Calculations on ferroelectric LiTaO3 in R3c with PBEsol (remark: without LO-TO splitting) yield a top optical phonon of 906 cm⁻¹.